- Hf6CrSn2 (P-62m): MS1 near-Fermi-level density of states (DOS, window half-width ≈ 0.2 eV) 0.820 states/eV per atom
- F5In2Pd (#123), under biaxial strain of -1% in the (001) plane: LDA near-Fermi-level density of states (DOS, window half-width ≈ 0.2 eV) 0.068 states/eV per atom
- Mo3Ru2V4 (#164), pressure: 8 GPa: HSE06 near-Fermi-level density of states (DOS, window half-width ≈ 0.2 eV) 0.427 states/eV per atom
- AlCo5Ga4 (#123), under uniaxial strain of +0.75% in the [110] direction: HSE06 (remark: doubtful: the average over energy may be far from the value at the Fermi level itself, and can even change the other way) near-Fermi-level density of states (DOS, window half-width ≈ 0.2 eV) 0.270 states/eV per atom
- Co4Ag (R-3m), on the lattice of Co4Cu: PBEsol near-Fermi-level density of states (DOS, window half-width ≈ 0.2 eV) 0.864 states/eV per atom, near-EF spin polarization -63.85 %, largest single-site spin moment (m_max) 1.618 μ_B
- Pd3Sb (#221), cell parameters taken from Ni3Sb: PBEsol near-Fermi-level density of states (DOS, window half-width ≈ 0.2 eV) 0.525 states/eV per atom, mean carrier speed at the Fermi energy 4.824 10⁵ m/s, G_VRH 135.2 GPa, VRH-averaged elastic modulus E 374.9 GPa, elastic constant C11 668.0 GPa, elastic constant C12 488.3 GPa
- AgPt6Sc (#123), under biaxial strain of -0.8% in the (001) plane: PBEsol near-Fermi-level density of states (DOS, window half-width ≈ 0.2 eV) 0.908 states/eV per atom, E_strained − E_unstrained 1.819 meV/atom, average of the two in-plane principal stresses (tension taken as positive) -2.437 GPa
- D019 Fe3Ga (#194), under biaxial strain of -3% in the (0001) plane: r2SCAN (remark: doubtful: the average over energy may be far from the value at the Fermi level itself, and can even change the other way) near-Fermi-level density of states (DOS, window half-width ≈ 0.2 eV) 0.438 states/eV per atom
- C15 CaNi2 (Fd-3m): AM05 near-Fermi-level density of states (DOS, window half-width ≈ 0.2 eV) 0.886 states/eV per atom
- Nb2MoRu (P4/mmm): LAK near-Fermi-level density of states (DOS, window half-width ≈ 0.2 eV) 0.377 states/eV per atom, mean carrier speed at the Fermi energy 4.617 10⁵ m/s
- Rh2Al3 (P-3m1): OFR2 near-Fermi-level density of states (DOS, window half-width ≈ 0.2 eV) 0.577 states/eV per atom
- CrFe3 (#221): r2SCAN+SOC (remark: doubtful) near-Fermi-level density of states (DOS, window half-width ≈ 0.2 eV) 0.642 states/eV per atom, largest single-site spin moment (m_max) 2.778 μ_B, maximum absolute local orbital moment 0.042 μ_B
- Mn6NO (R-3): r2SCAN (remark: not the ground state; doubtful) near-Fermi-level density of states (DOS, window half-width ≈ 0.2 eV) 1.421 states/eV per atom
- BaHLaS2 (#129), cell parameters taken from BaLaS2F: PBEsol near-Fermi-level density of states (DOS, window half-width ≈ 0.2 eV) 0.612 states/eV per atom
- Ta3Nb2Ni (Cmmm): vdW-DF near-Fermi-level density of states (DOS, window half-width ≈ 0.2 eV) 0.931 states/eV per atom
- Ir3Ni2 (#139), cell parameters taken from Ir3Rh2: r2SCAN near-Fermi-level density of states (DOS, window half-width ≈ 0.2 eV) 1.472 states/eV per atom
- Co2NiTi (#123), cell parameters taken from TiRhCo2: r2SCAN (remark: doubtful) near-Fermi-level density of states (DOS, window half-width ≈ 0.2 eV) 0.551 states/eV per atom, mean carrier speed at the Fermi energy 3.021 10⁵ m/s, near-EF spin polarization -86.31 %, G_VRH 84.50 GPa, VRH-averaged elastic modulus E 213.1 GPa, elastic constant C11 242.2 GPa
- YCo2Ga2 (I4/mmm): PBEsol near-Fermi-level density of states (DOS, window half-width ≈ 0.2 eV) 0.607 states/eV per atom
- NbSn4Ta (#97), under biaxial strain of +1.5% in the (110) plane: r2SCAN+SOC near-Fermi-level density of states (DOS, window half-width ≈ 0.2 eV) 0.569 states/eV per atom
- Ge2LaTa2 (#139), (100) biaxial strain, ε∥ = +1.5%, ε⊥ = 0: r2SCAN near-Fermi-level density of states (DOS, window half-width ≈ 0.2 eV) 0.304 states/eV per atom, E_strained − E_unstrained 7.291 meV/atom, average of the two in-plane principal stresses (tension taken as positive) 3.715 GPa
- Ga3Ti2Zn (#65), under uniaxial strain of -0.5% in the [100] direction: HISS near-Fermi-level density of states (DOS, window half-width ≈ 0.2 eV) 0.270 states/eV per atom
- V5IrSi2 (P-4m2): LDA near-Fermi-level density of states (DOS, window half-width ≈ 0.2 eV) 0.665 states/eV per atom
- Co3CuNi4 (Cm): r2SCAN near-Fermi-level density of states (DOS, window half-width ≈ 0.2 eV) 0.909 states/eV per atom, near-EF spin polarization -69.64 %, largest single-site spin moment (m_max) 1.974 μ_B
- NbS3Te3W2 (#8): optB88-vdW near-Fermi-level density of states (DOS, window half-width ≈ 0.2 eV) 0.390 states/eV per atom
- ZrCrSe4 (P2/m): r2SCAN+rVV10 near-Fermi-level density of states (DOS, window half-width ≈ 0.2 eV) 0.416 states/eV per atom, near-EF spin polarization 49.44 %, largest single-site spin moment (m_max) 2.934 μ_B
- Nb8Tl (I4/mmm): LDA near-Fermi-level density of states (DOS, window half-width ≈ 0.2 eV) 1.075 states/eV per atom
- AlCaCu2 (#166): optB88-vdW+U near-Fermi-level density of states (DOS, window half-width ≈ 0.2 eV) 0.463 states/eV per atom, mean carrier speed at the Fermi energy 7.116 10⁵ m/s
- Mo2Ru3W3 (#6), pressure: 20 GPa: LDA+SOC near-Fermi-level density of states (DOS, window half-width ≈ 0.2 eV) 0.956 states/eV per atom
- Se4Zr5 (#87): BEEF-vdW near-Fermi-level density of states (DOS, window half-width ≈ 0.2 eV) 0.677 states/eV per atom
- Ag3BiSe4 (P-43m): r2SCAN near-Fermi-level density of states (DOS, window half-width ≈ 0.2 eV) 0.557 states/eV per atom, G_VRH 8.94 GPa, VRH-averaged elastic modulus E 25.33 GPa, elastic constant C11 56.82 GPa, elastic constant C12 46.94 GPa, elastic constant C44 13.30 GPa
- monoclinic barium bismuthate (#12), (001) biaxial strain, ε∥ = +3%, ε⊥ = 0: PBEsol near-Fermi-level density of states (DOS, window half-width ≈ 0.2 eV) 0.068 states/eV per atom, E_strained − E_unstrained 20.65 meV/atom, average of the two in-plane principal stresses (tension taken as positive) 6.644 GPa
- AuCuIn2Pb4 (#156), cell parameters taken from AuCuIn2Sn4: PBEsol (remark: doubtful) near-Fermi-level density of states (DOS, window half-width ≈ 0.2 eV) 0.360 states/eV per atom